* Pca21-phase HfO2 doped with 3.12% Al and 3.12% Gd (cation-site basis) and containing 1.56% compensating O vacancies (O-site basis), stress-free, one quasi-random Hf30AlGdO63 cell: r²SCAN+rVV10 mean Al charge state from Bader partitioning, positive for electron loss 2.58 e, mean Hf charge state from Bader partitioning, positive for electron loss 2.73 e, mean Gd charge state from Bader partitioning, positive for electron loss 2.21 e, mean O charge state from Bader partitioning, positive for electron loss -1.38 e
* amorphous InGaZnO4 (cooled at 270 K/ps), O atom (bonded to 1 In, 2 Ga and 1 Zn at 1.89 to 2.24 Å), defect-free, quenched sample 2: LAK on r²SCAN geometries (remark: such values missed their lab check; a learned potential made the glass) C_Q(¹⁷O) 1.75 MHz
* hexagonal ruthenium(20-21) (P63/mmc, #194), unreconstructed, terrace ending in a close pair of planes, vicinal to (10-11), lowest-energy edge termination in PBEsol, whose least coordinated atom is Ru with 8 neighbours: DFT (PBEsol) (remark: not checked against measurements) work function 4.97 eV [experiment: Ru (hcp, P63/mmc): work function 4.52 eV (photoelectric)]
* gallium phosphide, antimony incorporated on the gallium sublattice: DD-RSH-CAM (remark: a charge may not be stable) acceptor ionization energy (0/−1) 2.23 eV, acceptor level (0/−1) below Ec 0.08 eV
* CH3C(C)CH2(ads) → CH3C(C)CH(ads) + H(ads) on NiAl(110) with mixed Al/Ni termination: rev-vdW-DF2 stretched C-H bond length in the TS geometry (bond breaking) 1.79 Å, TS imaginary mode frequency with a frozen slab (absolute value) 732 cm^-1, net QTAIM charge on the adsorbate in the transition state -2.05 e, zero-point energy correction to the forward activation energy -0.15 eV
* α-quartz silica, interstitial copper, charge +2, spin 1/2, about C1 symmetry, nucleus: Cu with 4 O at 1.89 to 2.26 Å, part of the defect and with the most spin: hybrid DFT (HSE06) site spin magnetisation (Voronoi-cell integration) 0.781 electrons, net s-electron spin within the atom's projector augmented-wave sphere 0.026 electrons, spin-up minus spin-down p occupation in the atom's PAW sphere -0.001 electrons, atomic d spin population ρd (PAW sphere) 0.758 electrons
* orthorhombic tungsten diphosphide (Cmc21, #36), r2SCAN structure, axes a < c < b: r²SCAN+SOC vF (Fermi-surface average) 4.63 ×10⁵ m/s
* free-standing Hf0.5Zr0.5O2 slab (parent phase: monoclinic P21/c, orientation: (001), cation layers: 6), Hf and Zr in alternate planes, 1×2 cell, bare: one-shot HSE06 on r²SCAN+rVV10 orbitals and geometries (remark: not checked against measurements; the k-mesh can miss a band edge) electron affinity measured from the bulk EC to the mean of the two surface vacuum levels 3.21 eV
* the gas-phase oxidative addition Rh(acac)(CO) + CH3CH2I → Rh(C2H5)(acac)I(CO), acac: acetylacetonate: PW6B95-D3(BJ)//ωB97X-D3(BJ) (remark: the same calculation in ωB97M-V missed its lab check on activation energies; backside and radical paths weren't searched) activation enthalpy at 298 K relative to the separated reactants on the singlet surface -36.7 kJ mol⁻¹
* clean (110) surface of molybdenum, reaction Mo(CO)6 → Mo(CO)5* + CO* at a full inhibitor layer of 2,2,6,6-tetramethyl-3,5-heptanedione (enol) (bound by Hthd → C11H19O2* + ½ H2; 1.3 per nm²), 1.54 nm² cell, gas at 10 Pa: transition-state theory on optB88-vdW//r²SCAN+rVV10 (remark: not checked against measurements; from a constrained structure, not a true saddle; the rate leaves out the wait in a deeper state, so may be far too fast; the top may be a constrained point on the way into the layer; with estimated vibrations) activation energy of the reaction from the adsorbed state, from the local Arrhenius slope at 250 °C 0.20 eV, log10 of the rate constant from the adsorbed state in s⁻¹ at 250 °C 11.6, log10(k_−1/s⁻¹) for the reverse step at 250 °C -19.8, log10 of the reactive sticking coefficient at 250 °C -1.6
* clean (110) surface of tungsten, reaction HfCp(NMe2)3 → C11H22HfN3* + H* (by C-H scission; HfCp(NMe2)3 = (cyclopentadienyl)tris(dimethylamido)hafnium) at a full inhibitor layer of methanesulfonic acid (bound by MeSO3H → CH3SO3* + ½ H2; 6.1 per nm²), less one molecule per cell,, 1.48 nm² cell, gas at 10 Pa: transition-state theory on optB88-vdW//r²SCAN+rVV10 (remark: not checked against measurements; a lower path may exist; assumes that the H is carried off; the inhibitors move aside, over an unknown barrier; with estimated vibrations) log10 of the net rate per site in s⁻¹ at 150 °C, ignoring competing reactions -24.5, log10 of the net rate per site in s⁻¹ at 250 °C, ignoring competing reactions -21.2, log10 of the net rate per site in s⁻¹ at 350 °C, ignoring competing reactions -18.9
* amorphous gallium zinc oxide with an atomic Ga:Zn ratio of 1:1, Zn atom (bonded to 4 O at 1.97 to 2.03 Å), defect-free, quenched sample 2: LAK on r²SCAN geometries (remark: such values missed their lab check; a learned potential made the glass) C_Q(⁶⁷Zn) 11.0 MHz
* isolated neutral P–K atom pair, lowest electronic state found, the interaction energy over the bare nuclei's repulsion: scalar-relativistic r²SCAN (remark: not checked against measurements) interatomic screening function at 1 Å separation 0.0202, interatomic screening function at 1.1 Å separation 0.0143, interatomic screening function at 1.2 Å separation 0.0100, interatomic screening function at 1.3 Å separation 0.00709, interatomic screening function at 1.4 Å separation 0.00506, interatomic screening function at 1.5 Å separation 0.00366
* bare α-Al2O3(0001), ordered monolayer of the phosphonic acid C12H24F3O3P (R-PO(OH)2 → RPO3H* + H*, R = 12,12,12-trifluorododecyl, H* on a surface anion), 3.41 molecules per nm², 2 per cell: BEEF-vdW on rev-vdW-DF2 geometries (remark: not checked against measurements; protons moved, so the layer isn't quite the equation's product; includes a rearrangement of the surface) reaction energy per molecule relative to the uncoated surface and gas-phase molecules (negative = favorable) -4.14 eV
* Cu2O(100) with 5.6 bridging OH per nm² (a model of copper's native oxide), MoCl5 adsorbed on a full inhibitor layer of (dimethylamino)trimethylsilane (bound by SiMe3(NMe2) + H* → SiC3H9* + C2H7N; 2.8 per nm²), 1.43 nm² cell: transition-state theory on optB88-vdW//r²SCAN+rVV10 (remark: not checked against measurements; its electronic state is in doubt; the adsorbed precursor is ionized, so this holds only at about one per cell; with estimated vibrations) activation energy for molecular desorption from the Arrhenius equation at 400 °C 0.84 eV, log10 of the first-order rate constant for molecular desorption in s⁻¹ at 250 °C 8.2, log10 of the first-order rate constant for molecular desorption in s⁻¹ at 400 °C 10.1, log10 of the first-order rate constant for molecular desorption in s⁻¹ at 550 °C 11.2
* a-Si3N4 surface bearing 4.3 NH2 groups and 4.3 NH groups per nm², reaction N-H* + HfCp(OMe)3 → N-Hf(C5H5)(OMe)2* + MeOH (HfCp(OMe)3 = (cyclopentadienyl)trimethoxohafnium) at a full inhibitor layer of acetylacetone (enol) (bound by Hacac + NH2* → C5H7O2* + NH3; 3.4 per nm²), less one molecule per cell,, 1.16 nm² cell, gas at 10 Pa: transition-state theory on r²SCAN+rVV10 (remark: not checked against measurements; its edge-sharing tetrahedra may be unusually reactive; one patch of a glass that a learned potential made; the slab has a lower form; with estimated vibrations) activation energy of the reaction from the adsorbed state, from the local Arrhenius slope at 250 °C 1.78 eV, lg(A/s⁻¹) for the forward reaction of the adsorbed reactant, T = 250 °C 13.1, log10 of the rate constant from the adsorbed state in s⁻¹ at 250 °C -4.0, log10(k_−1/s⁻¹) for the reverse step at 250 °C 8.1, log10 of the reactive sticking coefficient at 250 °C -19.0
* interstitial B atom at the Ru(0001)/CoSi2(111) coincidence interface with Si termination on the CoSi2 side, one solute atom per 0.86 nm², matched at 7:13 surface cells, rotated by 5.2°, Ru strained by 2% and 2%: RPBE (remark: not checked against measurements; an idealized interface, with no sites tried inside the Ru) lowest segregation energy relative to an interstitial site in bulk CoSi2 (negative = favored) -2.60 eV
* gaseous InH(OtBu), name: (tert-butoxo)hydridoindium: ωB97M-V//ωB97X-D3(BJ) weight of In-centered 5p orbitals in the relaxed anion's excess-electron orbital 41 %, weight of In-centered 5s orbitals in the relaxed anion's excess-electron orbital 30 %, weight of H-centered 1s orbitals in the relaxed anion's excess-electron orbital 22 %, r_rms (added-electron orbital, anion at its optimized geometry) 2.1 Å
* SiMe3(NMe2) adsorbed on hydroxylated monoclinic HfO2(-111), with 2.3 terminal OH, 2.3 bridging OH and 2.3 H2O per nm², coverage 0.76 per nm², intact: RPA@PBEsol//r²SCAN+rVV10 (remark: not checked against measurements) ΔE_ads (negative means binding) -0.52 eV
* fluorinated β-Ga2O3(010), with 11.6 F per nm², reaction Ga* + 3 F* + 3 H2(g) → Ga vacancy + GaH3(g) + 3 HF(g) at a top Ga atom (originally bonded to 3 F and 2 O), 1.37 nm² cell: HSE06-D3(BJ)//r²SCAN+rVV10 (remark: r2SCAN+rVV10 missed its lab check on which materials etch; the surface is metastable, as it has a lower form) overall reaction energy per removed atom 5.87 eV
* gas-phase reaction SiH2I2⁻ → SiHI2⁻ + H: ωB97M-V//ωB97X-D3(BJ) (remark: not checked against measurements) energy of dissociation at 0 K 1.95 eV
* the gas-phase dissociation Co(OAc) → Co + OAc: ωB97M-V//ωB97X-D3(BJ) (remark: not checked against measurements) bond dissociation energy (BDE) at 0 K 4.10 eV
* tetragonal (P42/nmc) HfO2 with W on 12.5% of the cation sites and compensating vacancies on 6.25% of the cation sites, stress-free, one quasi-random Hf26W4O64 cell: r²SCAN+rVV10 (remark: this method missed its lab check; the tetragonal cell is distorted, and is tetragonal only on average) energy relative to the polar orthorhombic Pca2_1 phase 18.1 meV per formula unit
* third intermediate in the aqueous cleavage of the Si-O bond of Si(OSiH3)(OH)2-OSiH3 (a cluster model of SiO2) by HF, 4 further explicit waters, etchant at 1 mol/L, associative path; at this point: adduct: ωB97M-V/SMD//B3LYP-D4 Wiberg index of the scissile Si–O bond to the leaving group 0.39, IAO atomic charge at the Si centre 1.92 e, IAO charge q(O) of the leaving atom -0.86 e, Wiberg bond order of the new Si–F bond 0.52